At the ωB97X-D3(BJ) level, the transition state of the gas-phase ligand exchange MoO2F2 + TiCl4 → MoO2ClF + TiCl3F (singlet path, step 2 of 2) shows a length of the Mo–F bond that is cleaved in the reaction of 2.11 Å, a MBO(Mo–F) for the bond broken during the reaction of 0.30, a length of the Ti–Cl bond that is cleaved in the reaction of 2.46 Å, a MBO(Ti–Cl) for the bond broken during the reaction of 0.56, a Mo-Cl internuclear distance for the bond formed in going from reactants to products of 2.45 Å and a Mo–Cl Mayer BO (bond made in the reaction) of 0.61.
At the ωB97X-D3(BJ) level, MoHF5 + SiH4 → MoH2F4 + SiH3F (gas-phase ligand exchange) shows a r(Mo–F) of the reacting bond in the first reactant of 1.83 Å, a Mayer's bond order for the reacting molybdenum-fluorine bond in the first-listed reactant of 0.94, a q_Hirshfeld(Mo) in the first reactant of 1.06 e, a length of the reacting Si–H bond in the second reactant of 1.48 Å, a MBO(Si–H) for the reacting bond in the second reactant of 0.96 and a charge on the silicon centre in the second reactant by Hirshfeld partitioning of 0.29 e.
According to ωB97X-D3(BJ), the gas-phase formation of Mo(HCOO)F4 and HF from MoF5 and HCOOH by protonolysis has a r(Mo–F) of the reacting bond in the first reactant of 1.81 Å, a Mayer's bond order for the reacting molybdenum-fluorine bond in the first-listed reactant of 0.96, a q_Hirshfeld(Mo) in the first reactant of 1.08 e, a length of the reacting H–O bond in the second reactant of 0.97 Å and a MBO(H–O) for the reacting bond in the second reactant of 0.95.
According to ωB97X-D3(BJ), the complex formed by MoF5 and SiH3N(CH3)2 in the gas phase before they exchange ligands to produce Mo(N(CH3)2)F4 and SiH3F (spin-1/2 state) has a length of the Mo–F bond that is cleaved in the reaction of 1.84 Å, a MBO(Mo–F) for the bond broken during the reaction of 0.89, a length of the Si–N bond that is cleaved in the reaction of 1.80 Å, a MBO(Si–N) for the bond broken during the reaction of 0.85, a Mo-N internuclear distance for the bond formed in going from reactants to products of 2.26 Å and a Mo–N Mayer BO (bond made in the reaction) of 0.46.